Simulation summary

With transition-state theory on rev-vdW-DF2//r²SCAN+rVV10, we obtain for the reaction [C2H5O]* + Ru(EtCp)2 → EtCp* + [C2H5O]Ru(EtCp) (Ru(EtCp)2 = bis(ethylcyclopentadienyl)ruthenium) at a full inhibitor layer of ethanol (bound by EtOH + OH* → C2H5O* + H2O; 4.1 per nm²), less one molecule per cell, on a-TiO2 with a surface OH coverage of 4.1 per nm² (1.46 nm² surface unit cell, gas-phase pressure of 10 Pa) (remark: not checked against measurements; from a constrained structure, not a true saddle; one patch of a glass that a learned potential made; the constraint may raise the top; the products lie above the transition state; with estimated vibrations) a log10 of the rate constant of the reaction from the adsorbed state in s⁻¹ (250 °C) of -12.6.
Calculations on the reaction Ru(chd)(CO)3 → RuC9H8O3(NH2)* (in which the surface's Si-N bond parts, with what it took from the surface in brackets; Ru(chd)(CO)3 = tricarbonyl(1,3-cyclohexadiene)ruthenium) at a full inhibitor layer of butanal (bound by butanal → C4H8O*; 0.9 per nm²) on a-Si3N4 with 4.3 NH2/nm² and 4.3 NH/nm² (1.16 nm² surface unit cell, gas-phase pressure of 10 Pa) with transition-state theory on optB88-vdW//r²SCAN+rVV10 (remark: not checked against measurements; its edge-sharing tetrahedra may be unusually reactive; one patch of a glass that a learned potential made; the slab has a lower form; with estimated vibrations) yield a log10 of the rate constant of the reaction from the adsorbed state in s⁻¹ (250 °C) of -1.6.
Calculations on the reaction O-H* + HfCp2Cl2 → O-Hf(C5H5)2Cl* + HCl (HfCp2Cl2 = dichlorobis(cyclopentadienyl)hafnium) at a full inhibitor layer of acetic acid (bound by AcOH + OH* → C2H3O2* + H2O; 6.7 per nm²), less one molecule per cell, on a-HfO2 with a surface OH coverage of 6.7 per nm² (1.19 nm² surface unit cell, gas-phase pressure of 10 Pa) with transition-state theory on ωB97M-V//r²SCAN+rVV10 (remark: not checked against measurements; a lower path may exist; a surface atom is drawn up, over an unknown barrier; an unconfirmed saddle; one patch of a glass that a learned potential made; with estimated vibrations) yield a log10 of the rate constant of the reaction from the adsorbed state in s⁻¹ (250 °C) of -4.0.
Calculations on the reaction Hf(NMe2)4 → Hf(NMe2)3* + NMe2* (Hf(NMe2)4 = tetrakis(dimethylamido)hafnium) at a full inhibitor layer of 2,2,6,6-tetramethyl-3,5-heptanedione (enol) (bound by Hthd → C11H19O2* + ½ H2; 1.3 per nm²) on pristine W(110) (1.48 nm² surface unit cell, gas-phase pressure of 10 Pa) with transition-state theory on rev-vdW-DF2//r²SCAN+rVV10 (remark: not checked against measurements; with estimated vibrations) yield a log10 of the rate constant of the reaction from the adsorbed state in s⁻¹ (250 °C) of -7.6.
With transition-state theory on rev-vdW-DF2//r²SCAN+rVV10, we obtain for the reaction Mo(CO)6 → Mo(CO)5* + CO at a full inhibitor layer of CF3COOH (bound by CF3COOH + OH* → C2O2F3* + H2O; 3.4 per nm²) on amorphous SiO2 with 4.1 OH per nm² (1.45 nm² cell, gas at 10 Pa) (remark: not checked against measurements; an unconfirmed saddle; one patch of a glass that a learned potential made; the slab has a lower form; with estimated vibrations) a log10 of the rate constant of the reaction from the adsorbed state in s⁻¹ (250 °C) of -5.2.
Calculations on the reaction [C2H5O]* + HfI4 → I* + [C2H5O]HfI3 at a full inhibitor layer of ethanol (bound by EtOH → C2H5O* + ½ H2; 5.7 per nm²) on pristine Ru(0001) (1.57 nm² surface unit cell, gas-phase pressure of 10 Pa) with transition-state theory on optB88-vdW//r²SCAN+rVV10 (remark: not checked against measurements; a lower path may exist; from a constrained structure, not a true saddle; the top may be a constrained point on the way into the layer; with estimated vibrations) yield a log10 of the rate constant of the reaction from the adsorbed state in s⁻¹ (250 °C) of 1.8.
Calculations on the reaction Mo(CO)6 → Mo(CO)5* + CO at a full inhibitor layer of methanesulfonic acid (bound by MeSO3H + OH* → CH3SO3* + H2O; 3.6 per nm²), less one molecule per cell, on a-Al2O3 with a surface OH coverage of 7.2 per nm² (1.11 nm² surface unit cell, gas-phase pressure of 10 Pa) with transition-state theory on HSE06-D3(BJ)//r²SCAN+rVV10 (remark: not checked against measurements; from a constrained structure, not a true saddle; one patch of a glass that a learned potential made; the slab has a lower form; with estimated vibrations) yield a log10 of the rate constant of the reaction from the adsorbed state in s⁻¹ (250 °C) of -4.5.
Calculations on the reaction Ge-H* + SiMe3(NMe2) → Ge-SiMe3* + HNMe2 (SiMe3(NMe2) = (dimethylamino)trimethylsilane) on Si0.5Ge0.5(100), with OH on each dimer's Si and H on its Ge, on alternate sides of the row (1.22 nm² surface unit cell, gas-phase pressure of 10 Pa) with transition-state theory on HSE06-D3(BJ)//r²SCAN+rVV10 (remark: r2SCAN+rVV10 missed its lab check on sticking probabilities; one random arrangement of the alloy; with estimated vibrations) yield a log10 of the rate constant of the reaction from the adsorbed state in s⁻¹ (250 °C) of 0.1.